reaction Ru(CH3C(CH2)CC(CH2)CH3)(dmpd)* → Ru(dmpd)* + CH3C(CH2)CC(CH2)CH3* on Ru(10-11), dmpd: 2,4-dimethylpentadienyl by r2SCAN+rVV10//rev-vdW-DF2 (remark: this method puts whole depositions too far uphill; close to its periodic image, so may depend on the cell's size) => reaction energy (each species adsorbed separately) -0.77 eV
*CHCHCHCHCO → *CCHCHCHCO + *H over Pt(111) by optB88-vdW//rev-vdW-DF2 (remark: not checked against measurements) => reaction energy (each species adsorbed separately) 0.05 eV
dissociation step *Hf(NH₃)Br → *HfBr + *NH₃ on the (100) facet of HfN terminated by both Hf and N by optB88-vdW//rev-vdW-DF2 (remark: this method puts whole depositions too far uphill) => reaction energy (each species adsorbed separately) 0.06 eV
the reaction Ni(iPr-amd)2* → Ni(iPr-amd)* + iPr-amd* on Al-terminated NiAl(100), iPr-amd: N,N'-diisopropylacetamidinate by rev-vdW-DF2 (remark: this method puts whole depositions too far uphill; an adsorbed state has a lower form, perhaps behind a barrier) => reaction energy (each species adsorbed separately) -5.87 eV
vitreous As₂Se₃, reaction As-As + HF → As-F + H-As of one molecule with one As-As bond, representative 2.51 Å As–As bond, attacked As with 2 Se + 1 As neighbours, leaving As with 2 Se + 1 As at 94° and 101° to the bond by r2SCAN+rVV10 (remark: this method missed its lab check on reaction energies; a learned potential made the glass) => reaction energy (from the free gas and the empty glass, negative if favourable) 0.74 eV
surface dissociation step SiF₂I* + * → SiFI* + F* on Co/Si-terminated CoSi₂(110) by r2SCAN+rVV10//rev-vdW-DF2 (remark: not checked against measurements) => reaction energy (each species adsorbed separately) 0.55 eV
reaction Ti(NH2)CpCl3* → Ti(HCl)Cp(NH)Cl2* on N/Ti-terminated TiN(100) by RPBE//rev-vdW-DF2 (remark: this method puts whole depositions too far uphill; a bond is so stretched that an adsorbate may be little more than its pieces) => reaction energy (each species adsorbed separately) 2.22 eV
reaction Si₂H₆* → 2 SiH₃* on Co/Si-terminated CoSi(100) precovered with 4.3 PF₃ per nm², 1.17 nm² of surface per periodic cell by r2SCAN+rVV10//rev-vdW-DF2 (remark: not checked against measurements; the slab's lower magnetic state isn't used) => reaction energy (each species adsorbed separately) -1.17 eV
the reaction Al(CH3)3* + WBr5* → Al(CH3)3Br* + WBr4* on W(110) by optB88-vdW//rev-vdW-DF2 (remark: this method puts whole depositions too far uphill; a bond is so stretched that an adsorbate may be little more than its pieces) => reaction energy (each species adsorbed separately) -1.16 eV
reaction SiIN(C(CH3)(NCH3))(CH3)* → Me-amd* + SiI* on Sc/Si-terminated ScSi(010) (axes c < a < b), Me-amd: N,N'-dimethylacetamidinate by rev-vdW-DF2 (remark: not checked against measurements) => reaction energy (each species adsorbed separately) -1.34 eV
bare β-Si3N4(0001), reaction SiH2(NEt2)2 → SiH2(NEt2)* + NEt2* (dissociative adsorption), calculated in a cell of 1.50 square nanometers by rev-vdW-DF2//r2SCAN+rVV10 (remark: not checked against measurements) => reaction energy (from the separated reactants to the product, at the best site found) -4.46 eV
the reaction Al(CH3)3* → Al(CH3)2* + CH3* on Al-terminated RuAl(100) precovered with 2.5 Me-amd per nm², 1.61 nm² cell, Me-amd: N,N'-dimethylacetamidinate by rev-vdW-DF2 (remark: this method puts whole depositions too far uphill) => reaction energy (each species adsorbed separately) 0.08 eV